Computed values

* TiCsSSe in Pmm2: PBE formation energy -1.17 eV atom⁻¹
* Nb2WVO8 in C2/m: revPBE (remark: not the ground state; doubtful: it includes the strain energy of another functional's geometry) formation energy -2.30 eV atom⁻¹
* Ge2SbGaTe5 in P3m1: r2SCAN (remark: doubtful: it includes the strain energy of another functional's geometry) formation energy -0.07 eV atom⁻¹
* Ti3WSi4 in Pm: PBE formation energy -0.57 eV atom⁻¹
* In4S3Te3 in R3m: PBE+D3(BJ) formation energy -0.37 eV atom⁻¹
* Na2LiSbI6 in P4/m: PBEsol formation energy -0.97 eV atom⁻¹
* Li3Ni4SnO8 in P-1: PBE+U formation energy -1.67 eV atom⁻¹
* Al2NbTi in Cmmm: MACE-MPA-0 (machine-learned potential) formation energy -0.37 eV atom⁻¹
* TiSnSe4 in P-3m1: PBE+D3(BJ) formation energy -0.53 eV atom⁻¹
* MgSnO2 in P4mm: PBE+D3(BJ) formation energy -1.81 eV atom⁻¹
* W3SiC4 in P-43m: PBE+SOC (remark: doubtful: it includes the strain energy of another functional's geometry) formation energy 0.46 eV atom⁻¹
* Al4SbAs3 in P-43m: PBEsol formation energy -0.33 eV atom⁻¹
* Bi2Cu3Au3 in Amm2: PET-OMAD-S (machine-learned potential) formation energy 0.07 eV atom⁻¹
* PbS2O5 in P21/c: PBE formation energy -1.09 eV atom⁻¹
* AlGa4Sb5 in Imm2: PBE formation energy -0.16 eV atom⁻¹
* Zn2Cd3S4Se in R3m: PET-OMat-S (machine-learned potential) formation energy -0.66 eV atom⁻¹